DFT results

r2SCAN meta-GGA run on palladium gold silicide Pd2AuSi4 (R-3m, No. 166), Pd_Si^× (6-fold site), 28-atom simulation cell finished: mean radial shift ⟨Δr⟩ of the defect's first neighbours (negative if inward) = 0.152 Å, largest host-atom relaxation distance = 0.425 Å